{"compound": "AlN₂Sc(11-20)", "space_group": "R-3m", "system": "6.1 Å film", "method": "DFT (PBE)", "average distance from each atom to its closest neighbor [Å]": 1.975, "height difference between the highest and lowest nuclei in the film [Å]": 4.668, "shortest interatomic distance [Å]": 1.904}